DFT results

cobalt at the coincidence-lattice interface of rhodium (111) with the titanium-terminated (111) face of TiN, A = 1.00 nm² per solute, coincidence lattice of 16:13 surface meshes, azimuthal rotation 13.9°, TiN strained by -0.4% and -0.4% by RPBE (remark: the same calculation in r2SCAN missed its lab check; an idealized interface, with no sites tried inside the TiN; the conductor would break within itself first) -> Δ(2γ_int) per solute atom in the Rice-Wang model, solute on the TiN fracture surface (negative = embrittling) 0.31 eV
Cu at the (21-31) TB in hcp Ru, Γ = 1/0.93 atoms/nm² by r²SCAN (remark: only its sign was checked against measurements; the host has moments that may be an artifact) -> Δ(2γ_int) per solute atom in the Rice-Wang model, solute at its most stable site on either fracture surface (negative = embrittling) -0.78 eV, Δ(2γ_int), solute at its most stable site on either fracture surface -0.13 J/m2
W at the Rh/β-Si3N4 coincidence phase boundary, (111) plane of Rh against (0001) plane of β-Si3N4, A = 1.56 nm² per solute, coincidence lattice of 25:3 surface meshes, azimuthal rotation 30°, Si3N4 strained by 2% and 2% by r²SCAN (remark: this method missed its lab check; an idealized interface, with no sites tried inside the Si3N4; the host has moments that may be an artifact; may not be fully relaxed) -> free-surface minus interface segregation energy per solute atom (Rice-Wang, negative = embrittling), with the solute on the Rh fracture surface -0.18 eV, change in ideal work of separation per area, solute remaining on the Rh surface -0.02 J/m2
S at the Al site in the (111)-oriented Al3Sc/TiN coincidence-lattice interface with N-terminated TiN, A = 0.87 nm² per solute, coincidence lattice of 1:4 surface meshes, azimuthal rotation 0°, TiN strained by -3.4% and -3.4% by r²SCAN (remark: this method missed its lab check; an idealized interface, with no sites tried inside the TiN; the conductor would break within itself first) -> Δ(2γ_int) per solute atom in the Rice-Wang model, solute on the TiN fracture surface (negative = embrittling) 1.47 eV, solute-induced change in the work of separation per unit area, with the solute left on the TiN fracture surface 0.27 J/m2